compound, case, theory, remark, result
isolated neutral H–Ir diatomic system, "lowest electronic state found, head-on collision, vs. center-of-mass energy", scalar-relativistic LDA, "not checked against measurements; lacks spin-orbit coupling, which matters here", minimum approach distance at an energy of 1 eV 1.073 angstrom; minimum approach distance at an energy of 3 eV 1.021 angstrom; minimum approach distance at an energy of 10 eV 0.903 angstrom; minimum approach distance at an energy of 30 eV 0.741 angstrom; minimum approach distance at an energy of 100 eV 0.542 angstrom
isolated neutral Sn–Bi diatomic system, "lowest electronic state found, head-on collision, vs. center-of-mass energy", scalar-relativistic r2SCAN, not checked against measurements, minimum approach distance at an energy of 300 eV 1.045 angstrom; minimum approach distance at an energy of 1000 eV 0.782 angstrom; minimum approach distance at an energy of 3000 eV 0.574 angstrom
isolated neutral Ca–Nb diatomic system, "lowest electronic state found, head-on collision, vs. center-of-mass energy", scalar-relativistic MP2, "not checked against measurements; less sure, as one determinant describes the pair poorly", minimum approach distance at an energy of 1 eV 2.148 angstrom; minimum approach distance at an energy of 3 eV 1.863 angstrom
isolated neutral Li–Lu diatomic system, "lowest electronic state found, head-on collision, vs. center-of-mass energy", scalar-relativistic PBE0, not checked against measurements, minimum approach distance at an energy of 1 eV 1.933 angstrom; minimum approach distance at an energy of 3 eV 1.637 angstrom; minimum approach distance at an energy of 10 eV 1.295 angstrom; minimum approach distance at an energy of 30 eV 1.020 angstrom; minimum approach distance at an energy of 100 eV 0.740 angstrom; minimum approach distance at an energy of 300 eV 0.526 angstrom
an isolated pair of neutral Ti and Xe atoms, "lowest electronic state found, head-on collision, by centre-of-mass energy", scalar-relativistic r2SCAN, not checked against measurements; r2SCAN's free Ti atom has a configuration that isn't the lowest in CCSD(T), minimum approach distance at an energy of 1 eV 2.396 angstrom; minimum approach distance at an energy of 3 eV 2.130 angstrom; minimum approach distance at an energy of 10 eV 1.809 angstrom; minimum approach distance at an energy of 30 eV 1.498 angstrom; minimum approach distance at an energy of 100 eV 1.159 angstrom
isolated neutral Co–Rb diatomic system, "lowest electronic state found, head-on collision, vs. center-of-mass energy", scalar-relativistic MP2, "not checked against measurements; far from CCSD(T), as second order isn't enough", minimum approach distance at an energy of 1 eV 1.837 angstrom; minimum approach distance at an energy of 3 eV 1.685 angstrom; minimum approach distance at an energy of 10 eV 1.426 angstrom; minimum approach distance at an energy of 30 eV 1.241 angstrom
isolated neutral Br–Ir diatomic system, "lowest electronic state found, head-on collision, vs. center-of-mass energy", scalar-relativistic LDA, "not checked against measurements; lacks spin-orbit coupling, which matters here", minimum approach distance at an energy of 1 eV 1.730 angstrom; minimum approach distance at an energy of 3 eV 1.679 angstrom; minimum approach distance at an energy of 10 eV 1.560 angstrom; minimum approach distance at an energy of 30 eV 1.388 angstrom; minimum approach distance at an energy of 100 eV 1.154 angstrom
an isolated pair of neutral Si and Cd atoms, "lowest electronic state found, head-on collision, by centre-of-mass energy", scalar-relativistic r2SCAN, not checked against measurements, minimum approach distance at an energy of 1 eV 1.946 angstrom; minimum approach distance at an energy of 3 eV 1.799 angstrom; minimum approach distance at an energy of 10 eV 1.555 angstrom; minimum approach distance at an energy of 30 eV 1.291 angstrom; minimum approach distance at an energy of 100 eV 1.015 angstrom; minimum approach distance at an energy of 300 eV 0.786 angstrom
isolated neutral Mo–Cs diatomic system, "lowest electronic state found, head-on collision, vs. center-of-mass energy", scalar-relativistic CCSD(T), "not checked against measurements; less sure, as one determinant describes the pair poorly", minimum approach distance at an energy of 1 eV 2.414 angstrom; minimum approach distance at an energy of 3 eV 2.155 angstrom; minimum approach distance at an energy of 10 eV 1.841 angstrom
isolated neutral Ne–Sr diatomic system, "lowest electronic state found, head-on collision, vs. center-of-mass energy", scalar-relativistic MP2, not checked against measurements, minimum approach distance at an energy of 1000 eV 0.4612 angstrom; minimum approach distance at an energy of 3000 eV 0.301 angstrom
an isolated pair of neutral Kr and Ir atoms, "lowest electronic state found, head-on collision, by centre-of-mass energy", scalar-relativistic Hartree-Fock, not checked against measurements, minimum approach distance at an energy of 300 eV 0.945 angstrom; minimum approach distance at an energy of 1000 eV 0.697 angstrom; minimum approach distance at an energy of 3000 eV 0.513 angstrom
isolated neutral B–Au diatomic system, "lowest electronic state found, head-on collision, vs. center-of-mass energy", scalar-relativistic r2SCAN, not checked against measurements, minimum approach distance at an energy of 1000 eV 0.4269 angstrom; minimum approach distance at an energy of 3000 eV 0.2794 angstrom
an isolated pair of neutral Ru and Os atoms, "lowest electronic state found, head-on collision, by centre-of-mass energy", scalar-relativistic ωB97M-V, not checked against measurements, minimum approach distance at an energy of 300 eV 0.951 angstrom; minimum approach distance at an energy of 1000 eV 0.725 angstrom; minimum approach distance at an energy of 3000 eV 0.533 angstrom
isolated neutral Cr–Tc diatomic system, "lowest electronic state found, head-on collision, vs. center-of-mass energy", scalar-relativistic CCSD(T), "not checked against measurements; less sure, as one determinant describes the pair poorly", minimum approach distance at an energy of 1 eV 1.558 angstrom; minimum approach distance at an energy of 3 eV 1.485 angstrom; minimum approach distance at an energy of 10 eV 1.362 angstrom
isolated neutral Si–Hg diatomic system, "lowest electronic state found, head-on collision, vs. center-of-mass energy", scalar-relativistic MP2, not checked against measurements, minimum approach distance at an energy of 1000 eV 0.583 angstrom
isolated neutral Se–Tl diatomic system, "lowest electronic state found, head-on collision, vs. center-of-mass energy", scalar-relativistic LDA, not checked against measurements, minimum approach distance at an energy of 300 eV 0.944 angstrom; minimum approach distance at an energy of 1000 eV 0.701 angstrom; minimum approach distance at an energy of 3000 eV 0.513 angstrom
isolated neutral Br–Sr diatomic system, "lowest electronic state found, head-on collision, vs. center-of-mass energy", scalar-relativistic r2SCAN, not checked against measurements, minimum approach distance at an energy of 1 eV 1.997 angstrom; minimum approach distance at an energy of 3 eV 1.917 angstrom; minimum approach distance at an energy of 10 eV 1.736 angstrom; minimum approach distance at an energy of 30 eV 1.484 angstrom; minimum approach distance at an energy of 100 eV 1.153 angstrom; minimum approach distance at an energy of 300 eV 0.874 angstrom
isolated neutral Cl–W diatomic system, "lowest electronic state found, head-on collision, vs. center-of-mass energy", scalar-relativistic Hartree-Fock, not checked against measurements, minimum approach distance at an energy of 300 eV 0.829 angstrom; minimum approach distance at an energy of 1000 eV 0.590 angstrom; minimum approach distance at an energy of 3000 eV 0.4175 angstrom
isolated neutral Cr–Nb diatomic system, "lowest electronic state found, head-on collision, vs. center-of-mass energy", scalar-relativistic CCSD(T), not checked against measurements, minimum approach distance at an energy of 30 eV 1.200 angstrom; minimum approach distance at an energy of 100 eV 0.991 angstrom; minimum approach distance at an energy of 300 eV 0.796 angstrom; minimum approach distance at an energy of 1000 eV 0.585 angstrom; minimum approach distance at an energy of 3000 eV 0.4048 angstrom
isolated neutral I–W diatomic system, "lowest electronic state found, head-on collision, vs. center-of-mass energy", scalar-relativistic MP2, "not checked against measurements; lacks spin-orbit coupling, which matters here", minimum approach distance at an energy of 1 eV 2.019 angstrom; minimum approach distance at an energy of 3 eV 1.940 angstrom; minimum approach distance at an energy of 10 eV 1.773 angstrom; minimum approach distance at an energy of 30 eV 1.554 angstrom; minimum approach distance at an energy of 100 eV 1.268 angstrom
isolated neutral Zn–Pd diatomic system, "lowest electronic state found, head-on collision, vs. center-of-mass energy", scalar-relativistic MP2, not checked against measurements, minimum approach distance at an energy of 1 eV 1.830 angstrom; minimum approach distance at an energy of 3 eV 1.726 angstrom; minimum approach distance at an energy of 10 eV 1.547 angstrom; minimum approach distance at an energy of 30 eV 1.338 angstrom; minimum approach distance at an energy of 100 eV 1.083 angstrom; minimum approach distance at an energy of 300 eV 0.843 angstrom
isolated neutral C–Tc diatomic system, "lowest electronic state found, head-on collision, vs. center-of-mass energy", scalar-relativistic LDA, not checked against measurements, minimum approach distance at an energy of 1 eV 1.212 angstrom; minimum approach distance at an energy of 3 eV 1.182 angstrom; minimum approach distance at an energy of 10 eV 1.104 angstrom; minimum approach distance at an energy of 30 eV 0.979 angstrom; minimum approach distance at an energy of 100 eV 0.795 angstrom; minimum approach distance at an energy of 300 eV 0.602 angstrom
an isolated pair of neutral O and Cd atoms, "lowest electronic state found, head-on collision, by centre-of-mass energy", scalar-relativistic LDA, not checked against measurements, minimum approach distance at an energy of 1 eV 1.493 angstrom; minimum approach distance at an energy of 3 eV 1.425 angstrom; minimum approach distance at an energy of 10 eV 1.287 angstrom; minimum approach distance at an energy of 30 eV 1.106 angstrom; minimum approach distance at an energy of 100 eV 0.871 angstrom; minimum approach distance at an energy of 300 eV 0.660 angstrom
an isolated pair of neutral Mn and Cd atoms, "lowest electronic state found, head-on collision, by centre-of-mass energy", scalar-relativistic ωB97M-V, not checked against measurements, minimum approach distance at an energy of 1000 eV 0.607 angstrom; minimum approach distance at an energy of 3000 eV 0.4288 angstrom